Simulation summary

formula; system; functional; remark; shortest distance from F to N [Å]; mean change in the bond vectors far from the dopants [Å]
a free-standing (100) film of 6 cation layers cut from polar orthorhombic (Pca21) ZrO2; polar axis c, 1×2 cell, bare, doped with 1 N for O and 1 F for O per 51 Å² cell, dopants in the second cation layer; r²SCAN+rVV10; "not checked against measurements; the doped film is only metastable"; 2.91; 0.02